Q: What does r2SCAN-D4/SMD//B3LYP-D4 give for the wet-etch scission of the Si-O linkage of the low-k or silane-monolayer model cluster Si(C(CH3)3)(OH)2-OSiH3 by H3PO4 (3 additional explicit H₂O, etchant at 1 mol L⁻¹, associative reaction path) (remark: this method missed its lab check)?
A: The ΔG‡(25 °C, largest rise from reactants or any earlier minimum) is 95.1 kJ mol⁻¹ and the base-10 logarithm of the per-bond Eyring rate in s⁻¹ at 25 °C and an etchant concentration of 1 mol L⁻¹ is -3.9.

Task: estimate the PBE0-D3(BJ)/SMD//B3LYP-D4 result for the aqueous cleavage of the Si-Ge bond of Si(OH)-Ge at a corner of a ten-atom cage cut from silicon and capped with H, as on a (111) face, with Si elsewhere (a cluster model of SiGe) by HF2⁻ (1 M etchant, 3 more waters treated explicitly, associative channel, distinct from the lowest-lying path found) (remark: this method missed its lab check; ωB97M-V's barriers for Ge and SiGe are far above those from measured etch rates).
Answer: ΔG‡(25 °C, largest rise from reactants or any earlier minimum) 71.5 kJ mol⁻¹